First-principles data

Formula & System & Functional & Remark & Result \\
\hline
transition structure for gas-phase silyl-group transfer between Si(CH$_{3}$)$_{4}$ and Si$_{2}$H$_{6}$ to form CH$_{3}$Si(CH$_{3}$)$_{2}$SiH$_{3}$ and SiH$_{3}$CH$_{3}$ & singlet path & ωB97X-D3(BJ) & - & r(Si–C) for the bond being broken 2.15 Å; Mayer bond order of the breaking Si–C bond 0.54; breaking-bond distance r(Si–Si) 2.59 Å; Mayer bond index of the cleaving Si–Si bond 0.55; r_Si–Si (bond being formed) 2.79 Å; Mayer bond order of the forming Si-Si bond 0.38 \\
the third transition state in the aqueous cleavage of the Si-C bond of Si(OH)3-CH2SiH3 (a cluster model of SiC or SiCO) by acid hydrolysis with H3O⁺ & 3 further explicit waters, etchant at 1 mol/L, dissociative path; at this point: H transfer & B3LYP-D4/C-PCM & - & distance between the central Si and the leaving C 3.884 Å; imaginary frequency magnitude 344 1/cm \\
gaseous SiMe3(NHEt) & - & PBE0-D3(BJ) & - & d(Si-C), centre to ligand 1.877 Å; d(Si-N), centre to ligand 1.725 Å; partial charge on the central Si from IAO population analysis 1.30 e; QTAIM charge on the central Si 2.94 e \\
first intermediate in the aqueous cleavage of the Si-C bond of Si(OH)3-C≡CH (a cluster model of a low-k film, as made or after a plasma) by F⁻ & 3 further explicit waters, etchant at 1 mol/L, associative path; at this point: adduct & B3LYP-D4/C-PCM & - & distance between the central Si and the leaving C 1.919 Å; interatomic distance between Si and F in the new bond 1.764 Å; angle between the newly bound group and the leaving group at the reaction center 180 degrees \\
transition state of the gas-phase reaction CoCp(CO)2 + Si(NH2)4 → Co(NH2)(CO)2 + Si(NH2)3(cyclo[CHCHCHCHCH]) & triplet path; second reactant: a molecular model of an amino group; surface modeled: silicon nitride & ωB97X-D3(BJ) & another of the model's groups binds in the highest saddle, which may lie too low & forming Si–C bond length 2.50 Å; Mayer bond order (MBO) of the Si–C bond being formed 0.39 \\
the second intermediate in the aqueous cleavage of the Si-C bond of SiF3-CH3 (a cluster model of a low-k organosilicate) by HF2⁻ & 4 further explicit waters, etchant at 1 mol/L, associative path; at this point: adduct & B3LYP-D4/C-PCM & - & distance between the central Si and the leaving C 1.912 Å \\
first transition state in the aqueous oxidation of the Si-C bond of Si(OSiH3)3-CH3 (a cluster model of a low-k organosilicate) by H2O2 & 3 further explicit waters, etchant at 1 mol/L, multistep oxidation; at this point: Si-O forms and 2 H transfers & B3LYP-D4/C-PCM & - & distance between the central Si and the leaving C 1.871 Å; imaginary frequency magnitude 433 1/cm; forming Si–O bond distance 1.931 Å; entering group–reaction centre–leaving group angle 86 degrees \\
transition structure for gas-phase silyl-group transfer between Rh(CH$_{2}$CHCH$_{2}$)(CO)$_{2}$ and Si$_{2}$H$_{6}$ to form Rh(SiH$_{3}$)(CO)$_{2}$ and SiH$_{3}$CH$_{2}$CHCH$_{2}$ & singlet path, step 2 of 2 & ωB97X-D3(BJ) & - & Si–C distance (bond formed in the reaction) 2.25 Å; silicon-carbon bond order from Mayer analysis for the bond that the reaction forms 0.55 \\
gaseous SiMe(OMe)3 & name: trimethoxy(methyl)silane & ωB97X-D3(BJ) & - & distance from central Si to ligand C 1.850 Å; shortest central atom–ligand distance d(Si–O) 1.635 Å; maximum centre-to-ligand Si–O distance 1.646 Å; smallest angle subtended at silicon by its carbon and oxygen neighbours 107 degrees; maximum bond angle θ(C-Si-O) 113 degrees; narrowest O–Si–O angle 105 degrees \\
second transition state in the aqueous cleavage of the Si-C bond of Si(OH)3-CH2SiH3 (a cluster model of SiC or SiCO) by OH⁻ & 6 further explicit waters, etchant at 1 mol/L, associative path; at this point: Si-C breaks and H transfer & B3LYP-D4/C-PCM & - & distance between the central Si and the leaving C 2.817 Å; imaginary frequency magnitude 226 1/cm \\
first transition state in the aqueous cleavage of the Si-C bond of Si(OSiH3)(OH)2-CH3 (a cluster model of a low-k organosilicate) by acid hydrolysis with H3O⁺ & 3 further explicit waters, etchant at 1 mol/L, dissociative path; at this point: Si-C breaks and H transfer & B3LYP-D4/C-PCM & - & distance between the central Si and the leaving C 1.991 Å; imaginary frequency magnitude 587 1/cm \\
the transition state of the gas-phase ligand exchange Al(CH3)2Cl + SiH3N(CH3)2 → Al(N(CH3)2)(CH3)Cl + SiH3CH3 & singlet path & ωB97X-D3(BJ) & - & forming Si–C bond length 2.16 Å; Mayer bond order (MBO) of the Si–C bond being formed 0.65 \\
transition state of the gas-phase reaction Hf(CH3)2Cp2 + Si(NH2)4 → Hf(CH3)(NH2)Cp2 + Si(CH3)(NH2)3 & singlet path; second reactant: a molecular model of an amino group; surface modeled: silicon nitride & ωB97X-D3(BJ) & another of the model's groups binds in the highest saddle, which may lie too low & forming Si–C bond length 2.47 Å; Mayer bond order (MBO) of the Si–C bond being formed 0.30 \\
first transition state in the aqueous cleavage of the Si-C bond of Si(OH)F2-CH2SiH3 (a cluster model of SiC or SiCO) by OH⁻ & 3 further explicit waters, etchant at 1 mol/L, associative path; at this point: Si-O forms and 2 H transfers & B3LYP-D4/C-PCM & - & distance between the central Si and the leaving C 1.853 Å; imaginary frequency magnitude 193 1/cm; forming Si–O bond distance 2.189 Å; entering group–reaction centre–leaving group angle 86 degrees \\
gaseous SiMe2(NC4H8)⁺ & singlet, cation of: dimethyl(pyrrolidino)silicon & ωB97X-D3(BJ) & - & distance from central Si to ligand C 1.829 Å; Si-N internuclear distance 1.643 Å; angle between two Si–C bonds 122 degrees; bond angle ∠(C–Si–N) 119 degrees \\
second transition state in the aqueous cleavage of the Si-C bond of Si(OH)3-CH3 (a cluster model of a low-k organosilicate) by F⁻ with NH4⁺ & 3 further explicit waters, etchant at 1 mol/L, its parts already together, associative path; at this point: Si-C breaks and H transfer & B3LYP-D4/C-PCM & - & distance between the central Si and the leaving C 2.442 Å; imaginary frequency magnitude 1303 1/cm \\
intermediate minimum on the potential energy surface for the gas-phase ligand exchange Ni(CH$_{2}$CHCH$_{2}$)$_{2}$ + SiH$_{2}$Cl$_{2}$ → Ni(CH$_{2}$CHCH$_{2}$)Cl + SiH$_{2}$ClCH$_{2}$CHCH$_{2}$ & singlet, whose only reacting bonds are the old Ni-C and the new Ni-Cl and the new Si-C, off the path & ωB97X-D3(BJ) & - & Si–C distance (bond formed in the reaction) 2.35 Å; silicon-carbon bond order from Mayer analysis for the bond that the reaction forms 0.43 \\
the reactant complex of the gas-phase reaction Al(CH3CH(CH3)O)(CH3)2 + cyclo[OSiH2OSiH2] → Al(OSiH2OSiH2CH3)(CH3CH(CH3)O)(CH3) & singlet; second reactant: a molecular model of a siloxane ring of two Si; surface modeled: silica & ωB97X-D3(BJ) & - & Si–C distance (bond formed in the reaction) 3.64 Å; silicon-carbon bond order from Mayer analysis for the bond that the reaction forms 0.00 \\
transition state of the gas-phase reaction HfCpCl3 + cyclo[OSiH2OSiH2OSiH2OSiH2] → Hf(OSiH2OSiH2OSiH2OSiH2(cyclo[CHCHCHCHCH]))Cl3 & singlet path; second reactant: a molecular model of a siloxane ring of four Si; surface modeled: silica & ωB97X-D3(BJ) & another of the model's groups binds in the highest saddle, which may lie too low & forming Si–C bond length 2.14 Å; Mayer bond order (MBO) of the Si–C bond being formed 0.63 \\
intermediate in the aqueous cleavage of the Si-C bond of SiF3-CH3 (a cluster model of a low-k organosilicate) by HF & 2 further explicit waters, etchant at 1 mol/L, associative path; at this point: adduct & B3LYP-D4/C-PCM & - & distance between the central Si and the leaving C 1.856 Å \\
gaseous Si(nPr)⁻ & triplet, anion of: propylsilicon & ωB97X-D3(BJ) & - & distance from central Si to ligand C 1.976 Å \\
association complex formed by Ta(CH$_{3}$)$_{3}$Cl$_{2}$ and Si$_{2}$H$_{6}$ in the gas phase before they exchange ligands to yield TaH(CH$_{3}$)$_{2}$Cl$_{2}$ and CH$_{3}$SiH$_{2}$SiH$_{3}$ & singlet & ωB97X-D3(BJ) & - & Si–C distance (bond formed in the reaction) 3.62 Å; silicon-carbon bond order from Mayer analysis for the bond that the reaction forms 0.00 \\
the intermediate in the aqueous cleavage of the Si-C bond of Si(NH2)3-CH2SiH3 (a cluster model of SiCN) by F⁻ & 3 further explicit waters, etchant at 1 mol/L, associative path; at this point: adduct & B3LYP-D4/C-PCM & - & distance between the central Si and the leaving C 1.907 Å; interatomic distance between Si and F in the new bond 1.807 Å; angle between the newly bound group and the leaving group at the reaction center 90 degrees \\
gaseous SiMeI3⁻ & doublet, anion of: triiodo(methyl)silane & ωB97X-D3(BJ) & - & Si-C internuclear distance 1.887 Å; shortest central atom–ligand distance d(Si–I) 2.515 Å; maximum centre-to-ligand Si–I distance 2.654 Å; smallest angle subtended at silicon by its carbon and iodine neighbours 97 degrees; maximum bond angle θ(C-Si-I) 101 degrees; narrowest I–Si–I angle 106 degrees \\